Computed values

With r2SCAN+U shifted to the HSE06 gap, we obtain for Mg2Mn3O8 in R3m an E_onset (direct absorption, α = 1/μm) of 3.25 eV, a computed energy difference ΔE (absorption onset minus band gap) of 0.04 eV, an E_onset (direct absorption, α = 10/μm) of 4.14 eV, a linear absorption coefficient (direct transitions, 589 nm) of 0.00 per μm and a theoretical maximum power conversion efficiency of a 0.5 μm thick solar cell from direct absorption of 2.4 %.

With r2SCAN+rVV10, we obtain for orthorhombic C2H6AlF4N5 in Fdd2 a computed band gap of 4.73 eV.

With r2SCAN, we obtain for monoclinic Au4 Pd5 in C2/m a computed band gap of 0.00 eV.

Calculations on WC-type MoN in P-6m2 with r2SCAN yield an average QTAIM charge of Mo of 1.40 e and an average QTAIM charge of N of -1.40 e.

With r2SCAN, we obtain for tetragonal Au1 Cs1 Na1 in I4/mmm an average QTAIM charge of Cs of 0.63 e, an average QTAIM charge of Na of 0.70 e and an average QTAIM charge of Au of -1.34 e.

Calculations on orthorhombic Au6 Cu5 Pd1 in Immm with r2SCAN yield a small-sphere absorption in water over the 400–700 nm range of 27 μm²/μm³ and a small-sphere absorption in water over the 700–1350 nm range of 3.3 μm²/μm³.

Calculations on orthorhombic In5 Mn1 Rh6 in Cmmm with r2SCAN yield a magnetic moment of 0.40 Bohr magnetons per atom.

Calculations on IrPt2Cu in Cmmm with r2SCAN (remark: metallic, and in good metals electrons carry most of the heat) yield a Pugh's ratio B/G of 2.24, a longitudinal speed of sound of 4.81 km/s, a transverse wave speed c_T of 2.54 km/s, an average acoustic velocity of 2.84 km/s, a T_D of 350 K and a theoretical minimum κ_L of 0.94 W m-1 K-1.